Simulation summary

When a surface Co atom (bonded to H and 9 Co; level with the adsorbate-free surface's top heavy atom; one of 2 alike) beside reacted SiH3Cl (split into ClH2Si (on Co) and H (on Co)) on adsorbate-free Co (0001) facet (adsorbed at an areal density of 1.19/nm²) is calculated with PBEsol ΔSCF on r2SCAN+rVV10 geometries (remark: its lab check passed, but had no case like this; other products may be lower; about the mean of a spin-split line), the XPS chemical shift of Co 2p3/2 from the substrate component is -0.17 eV.